Simulation summary

Crystal; Space group; System; Method; Remark; Result
monoclinic HfO2; #14; B(i), ground-state structure at each charge state q; DD-r²SCAN; not checked against measurements; "relaxation volume (charge -1, Fermi level at the valence band top) 3.9 Å³; relaxation volume (charge -1, Fermi level at the conduction band bottom) 2.7 Å³; slope of the formation energy with tensile biaxial strain in the (001) plane (charge -1, Fermi level at the valence band top) -224 meV/%; slope of the formation energy with tensile strain under uniaxial stress along [100] (charge -1, Fermi level at the valence band top) -40 meV/%"
C; #227; Si(C)-B(C) pair, ground-state structure at each charge state q; DD-r²SCAN; -; "relaxation volume (charge +1, Fermi level at the valence band top) 10.0 Å³; relaxation volume (charge +1, Fermi level at the conduction band bottom) 10.9 Å³; slope of the formation energy with tensile biaxial strain in the (001) plane (charge +1, Fermi level at the valence band top) -524 meV/%; slope of the formation energy with tensile strain under uniaxial stress along [110] (charge +1, Fermi level at the valence band top, minimum over orientations) -319 meV/%; slope of the formation energy with tensile strain under uniaxial stress along [110] (charge +1, Fermi level at the valence band top, maximum over orientations) -199 meV/%"
4H-SiC; #186; O(C)-N(C) pair, ground-state structure at each charge state q; r2SCAN meta-GGA; not checked against measurements; "relaxation volume (charge -1, Fermi level at the valence band top) 5.0 Å³; relaxation volume (charge -1, Fermi level at the conduction band bottom) 4.6 Å³; slope of the formation energy with tensile biaxial strain in the (001) plane (charge -1, Fermi level at the valence band top) -243 meV/%; slope of the formation energy with tensile strain under uniaxial stress along [100] (charge -1, Fermi level at the valence band top, minimum over orientations) -159 meV/%; slope of the formation energy with tensile strain under uniaxial stress along [100] (charge -1, Fermi level at the valence band top, maximum over orientations) -54 meV/%"
beta-Si3N4; #176; Ag(i), ground-state structure at each charge state q; r2SCAN meta-GGA; not checked against measurements; relaxation volume (charge 0) 5.1 Å³
zinc blende InP; -; Si(i), in the energetically most favorable arrangement on its migration route; r2SCAN meta-GGA; "a rival form or path lies close; this method missed its lab check"; "relaxation volume (charge +2, Fermi level at the valence band top) 21.7 Å³; relaxation volume (charge +2, Fermi level at the conduction band bottom) 49.1 Å³"
α-W; -; V(W)-Ru(W) pair, in the energetically most favorable arrangement on its migration route; r2SCAN meta-GGA; the same calculation in PBEsol missed its lab check; relaxation volume -7.7 Å³
fcc Ir; -; Sn(Ir); GGA-PBEsol; this method missed its lab check; "relaxation volume 4.8 Å³; slope of the formation energy with tensile biaxial strain in the (111) plane -171 meV/%; slope of the formation energy with tensile strain under uniaxial stress along [100] -50 meV/%"
alpha-quartz SiO2; #154; Re(Si), ground-state structure at each charge state q; DD-r²SCAN; not checked against measurements; "relaxation volume (charge +2, Fermi level at the valence band top) -1.5 Å³; relaxation volume (charge +2, Fermi level at the conduction band bottom) 39.8 Å³"
B4 ZnO; -; H(i)-V(Zn) pair, ground-state structure at each charge state q; HSEsol; not checked against measurements; "relaxation volume (charge -1, Fermi level at the valence band top) -1.1 Å³; relaxation volume (charge -1, Fermi level at the conduction band bottom) -3.4 Å³; slope of the formation energy with tensile biaxial strain in the (001) plane (charge -1, Fermi level at the valence band top) 23 meV/%; slope of the formation energy with tensile strain under uniaxial stress along [100] (charge -1, Fermi level at the valence band top, minimum over orientations) -1 meV/%; slope of the formation energy with tensile strain under uniaxial stress along [100] (charge -1, Fermi level at the valence band top, maximum over orientations) 10 meV/%"
ordered Hf0.5Zr0.5O2; #7; V(O)-V(Hf) pair, atomically ordered alloy, global-minimum geometry for each charge state q; HSE06 hybrid DFT; not checked against measurements; "relaxation volume (charge -3, Fermi level at the valence band top) 7.2 Å³; relaxation volume (charge -3, Fermi level at the conduction band bottom) 2.0 Å³"
B1 TaC; -; B(C); r2SCAN meta-GGA; not checked against measurements; "relaxation volume 1.8 Å³; slope of the formation energy with tensile biaxial strain in the (001) plane -61 meV/%; slope of the formation energy with tensile strain under uniaxial stress along [100] -26 meV/%"
hexagonal close-packed Ti; -; Mg(Ti); GGA-PBEsol; this method missed its lab check; "relaxation volume 2.8 Å³; slope of the formation energy with tensile biaxial strain in the (001) plane -13 meV/%; slope of the formation energy with tensile strain under uniaxial stress along [100] -4 meV/%"